DFT results

compound	space group	system	method	remark	result
C3H5LiO2	P21/c	-	HSE06	-	calculated band gap energy E_g of the free-standing monolayer 6.68 eV
BaMg₂Ge₂	I4/mmm	isolated Ca impurity	r2SCAN	it replaces Ba	enthalpy of solution at saturation 0.46 eV; misfit volume ΔV -12.1 Å³ per solute atom
rutile titania	P4₂/mnm	point defect Naᵢ	HSE06	further charges may be stable	(1+/0) thermodynamic transition level above the valence band edge 3.11 eV; (1+/0) thermodynamic transition level below the conduction band edge 0.30 eV
Cd4TeSe3	Pmm2	Tb on Cd's site, site 1b at 0 0.5 0.04	HSE06	4f levels left out	(1+/0) thermodynamic transition level above the valence band edge 1.27 eV; (1+/0) thermodynamic transition level below the conduction band edge 0.01 eV